Li4HF3 [Pm-3m], neutral H vacancy defect, vs. pure elements, 32 atoms/cell by PBEsol+D3(BJ) -> formation enthalpy 2.10 eV
Cr3Ge [Pm-3n], Al on the Cr site, 1 in every 24 substituted by LDA -> near-Fermi-level density of states (DOS, window half-width ≈ 0.4 eV) 0.778 states/eV per atom
Co4ZnGa3 [P4/mmm] by PET-OMat-S (machine-learned potential) -> formation enthalpy -0.22 eV/atom
Ca2CuO3 [Immm], (100) slab, 4.8-Å-thick slab by LDA (remark: doubtful: it includes the strain energy of another functional's geometry) -> surface formation energy 1.90 J/m²
Sc3RhNi2Ge3 [Amm2] by MS0 -> near-Fermi-level density of states (DOS, window half-width ≈ 0.4 eV) 0.477 states/eV per atom
CrB-type ScSi by MS1 -> near-Fermi-level density of states (DOS, window half-width ≈ 0.4 eV) 0.482 states/eV per atom
CdHgSTe [R3m], neutral Te vacancy (next to 3 Cd and 1 Hg), 32-atom cell, from the pure elements by OFR2 (remark: doubtful: it includes the strain energy of another functional's geometry) -> formation enthalpy 1.59 eV
Heusler TiCo2Si, (110) slab, 8.0-Å-thick slab by r2SCAN -> work function 4.39 eV
Zr6CuAs2, (10-10) film, about 13 Å thick (on the ordered crystal's own axes) by optPBE-vdW -> near-Fermi-level density of states (DOS, window half-width ≈ 0.2 eV) 1.029 states/eV per atom
FeCo5Ga6 [Immm] by HISS -> near-Fermi-level density of states (DOS, window half-width ≈ 0.4 eV) 0.136 states/eV per atom
Ba2In [Pnma], (010) slab, 8.8-Å-thick slab by r2SCAN -> surface formation energy 0.48 J/m²
Y3Sc2InN6 [C2/m] by PBEsol -> orientationally averaged effective hole mass (harmonic average) 0.451 m₀, Voigt–Reuss–Hill shear modulus 118.5 GPa, isotropic Young's modulus in the Voigt–Reuss–Hill (VRH) scheme 291.3 GPa, Poisson's ratio (Voigt–Reuss–Hill average) 0.230, polycrystalline longitudinal sound velocity 7.566 km/s
FeCr2Se4 [C2/m], (010) slab, 7.2-Å-thick slab by PBEsol -> net magnetization 0.86 Bohr magnetons per atom
MgPbSe2 [P-1], neutral interstitial F, vs. pure elements, 32 atoms/cell by vdW-DF3-opt2 (remark: doubtful: it includes the strain energy of another functional's geometry) -> formation enthalpy -2.93 eV
Ba4As [Pm-3m] by PBEsol -> formation enthalpy -0.44 eV/atom
CoNi4 [I4/m], (001) surface, 6.9 Å film by r²SCAN+rVV10 -> near-Fermi-level density of states (DOS, window half-width ≈ 0.2 eV) 1.116 states/eV per atom, spin polarisation in the vicinity of the Fermi level -74.42 %, largest local magnetic moment (spin contribution) 2.130 Bohr magnetons